First-principles data

We ran r²SCAN on HSE06 geometries on an Au-on-Al substitution in wurtzite aluminum nitride (charge -1, spin 1/2, about C3v symmetry, nucleus: N with 4 Al at 1.88 to 1.91 Å, 4.78 Å from the atom with the most spin, mean of 3 alike) (remark: in a test radical the isotropic part was over 25% off the all-electron value) and found that its isotropic ¹⁴N hfcc is 2.87 MHz and its dipolar hyperfine coupling T of ¹⁴N (A∥ = A_iso + 2T) is 0.90 MHz.